First-principles data

Within harmonic transition-state theory on RPBE//rev-vdW-DF2, the surface reaction Si₂H₆* + Cl* → SiH₃SiH₂* + HCl* on the Si-terminated (111) surface of C54 TiSi₂ (remark: only an estimate, as no saddle converged) is found to have a common logarithm of the rate constant of the forward reaction in s⁻¹ per site, at 200 °C and unit coverages of 1.1, a common logarithm of the rate constant of the forward reaction in s⁻¹ per site, at 300 °C and unit coverages of 3.2, a common logarithm of the rate constant of the forward reaction in s⁻¹ per site, at 400 °C and unit coverages of 4.6 and a base-10 logarithm of the per-site reverse rate constant in s⁻¹ at 300 °C and unit coverages of 6.4.

Mg on Mo's site next to a vacancy of Mo in Mo (Im-3m) (in the lowest form on its migration path) was studied in DFT (r2SCAN) (remark: a rival form or path lies close; the same calculation in PBEsol missed its lab check), where its Ω_rel equals -4.1 Å^3.

The point defect Mn_Si in 3C-silicon carbide (defect charge +1, spin moment 2 μ_B, concentration 1·10²⁰ cm⁻³, neglecting scattering by free electrons and holes) was studied in HSE06 (partly with r²SCAN force constants) + T-matrix and Boltzmann transport (remark: the same calculation in r2SCAN missed its lab check on dopants that give free carriers; leaves out scattering by the defect's spin or reorientation; may not be converged in the phonon mesh; from a small supercell, whose images affect the defect strongly), where its phonon thermal conductivity at 300 K with the defect's mass mismatch but unchanged force constants equals 342 W/m-K.

Within r²SCAN+rVV10, polar orthorhombic (Pca21) Hf0.5Zr0.5O2 with Ge on 6.25% of the cation sites ((001) film at -1% biaxial strain, one quasi-random Hf15Zr15Ge2O64 cell, uniform polarization reversal with oxygen crossing the cation planes, through Pbcm) is found to have an average anion displacement relative to the cations of 0.768 Å and an anion effective charge Z_eff averaged over its displacement of -2.02 e.